Formula & System & Theory & Remark & Reaction energy per added molecule (on going from 2.38 to 2.86 per nm², negative if favourable) [eV] & Reaction energy per added molecule (on going from 2.86 to 3.58 per nm², negative if favourable) [eV] \\
\hline
bare Mo(110) & ordered monolayer of the phosphonic acid C6H6F9O3P (R-PO(OH)2 → RPO3H* + ½ H2, R = 1H,1H,2H,2H-perfluorohexyl) & r²SCAN+rVV10 on rev-vdW-DF2 geometries & not checked against measurements; a small difference, which magnifies errors & -3.3 & -3.3 \\